First-principles data

Compound; Space group; Case; Functional; Result
HfPtNiCu; Pmmm; -; r2SCAN+SOC; "D(E) averaged from about 0.2 eV below to about 0.2 eV above EF 0.689 states/eV per atom; mean Fermi speed 3.138 10⁵ m/s"
Sr2PtPd3; R-3m; -; WC; D(E) averaged from about 0.2 eV below to about 0.2 eV above EF 0.533 states/eV per atom
Ga3Al2AsSb4; R3m; uniaxially strained by -2.4% along [0001]; MS1; D(E) averaged from about 0.2 eV below to about 0.2 eV above EF 0.038 states/eV per atom
EuRhSi; P4/nmm; -; optPBE-vdW; "D(E) averaged from about 0.2 eV below to about 0.2 eV above EF 1.105 states/eV per atom; DOS spin polarization near EF 52.65 %; highest spin moment of any atom 6.592 μ_B"
Ir2AlGa; Fm-3m; keeping the Ir2ZnGa lattice; HSEsol; "D(E) averaged from about 0.2 eV below to about 0.2 eV above EF 0.172 states/eV per atom; mean Fermi speed 5.953 10⁵ m/s"
NiAg8; I4/mmm; -; WC; D(E) averaged from about 0.2 eV below to about 0.2 eV above EF 0.341 states/eV per atom
Sc2Co3Pt; R-3m; -; PBEsol; "D(E) averaged from about 0.2 eV below to about 0.2 eV above EF 0.868 states/eV per atom; DOS spin polarization near EF -34.17 %; polycrystalline shear modulus in the Voigt-Reuss-Hill approximation 72.49 GPa; Young's modulus E in the Hill approximation 190.0 GPa; elastic stiffness c11 273.1 GPa; elastic stiffness c12 139.9 GPa"
V2CGa; P63/mmc; -; LDA; D(E) averaged from about 0.2 eV below to about 0.2 eV above EF 0.578 states/eV per atom